1. strontium hexafluorozirconate (SrZrF6) (P312, No. 149): r²SCAN volume per atom 18.2 Å^3/atom
2. L12 AgPd3, (001) plane strained biaxially by -0.75%: MVS (remark: doubtful) avg. Fermi velocity v_F 2.967 10⁵ m/s